At the r2SCAN+rVV10 level, monoclinic CsMnSe2 (space group C2/c) shows an elongation of the equilibrium crystal shape of 2.87, a Wulff shape flatness of 1.1, a fraction of the Wulff shape covered by the predominant {hkl} family of 37 %, a Wulff-shape surface energy Σγ_hkl A_hkl/ΣA_hkl of 0.26 J/m2, a nanoparticle formation energy (size 5 nm) of -0.998 eV/atom and a degree of sphericity of the equilibrium crystal habit of 0.80.
According to r2SCAN meta-GGA, Ba7Ru8O32 (space group P1) has an elongation of the equilibrium crystal shape of 1.33, a Wulff shape flatness of 1.18, a fraction of the Wulff shape covered by the predominant {hkl} family of 25 %, a Wulff-shape surface energy Σγ_hkl A_hkl/ΣA_hkl of 0.29 J/m2, a nanoparticle formation energy (size 5 nm) of -1.636 eV/atom and a degree of sphericity of the equilibrium crystal habit of 0.88.
According to r2SCAN+rVV10, cubic ordered Mg0.125Zn0.875Se (space group F-43m) has an elongation of the equilibrium crystal shape of 1, a Wulff shape flatness of 1, a fraction of the Wulff shape covered by the predominant {hkl} family of 96 %, a Wulff-shape surface energy Σγ_hkl A_hkl/ΣA_hkl of 0.57 J/m2, a nanoparticle formation energy (size 5 nm) of -0.791 eV/atom and a degree of sphericity of the equilibrium crystal habit of 0.92.
At the r2SCAN+rVV10 level, CsHfZrTi4GaSi9Te2 (space group Pm) shows an elongation of the equilibrium crystal shape of 1.05, a Wulff shape flatness of 4.95, a fraction of the Wulff shape covered by the predominant {hkl} family of 72 %, a Wulff-shape surface energy Σγ_hkl A_hkl/ΣA_hkl of 0.60 J/m2, a nanoparticle formation energy (size 5 nm) of -0.560 eV/atom and a degree of sphericity of the equilibrium crystal habit of 0.61.